Simulation summary

## CH$_{2}$C(CH$_{2}$)CH$_{2}$O_ads → TMM_ads + O_ads on the (0001) face of Ru, tmm: trimethylenemethane
optB88-vdW//rev-vdW-DF2 results
remark: the same calculation in rev-vdW-DF2 missed its lab check
forward barrier E$_{a}$,fwd, referenced to the adsorbed reactant: 0.65 eV

## the reaction NH3* → NH2* + H* on Mo(110) precovered with 5.3 Cl per nm², 1.12 nm² cell
RPBE//rev-vdW-DF2 results
remark: the layer rearranges into a higher form than its reference, and a lower one may exist
forward barrier E$_{a}$,fwd, referenced to the adsorbed reactant: 1.09 eV
E$_{a}$,rev (from separately adsorbed products): 1.51 eV
change in transition-state energy from the clean surface, with both energies relative to the gas: 0.51 eV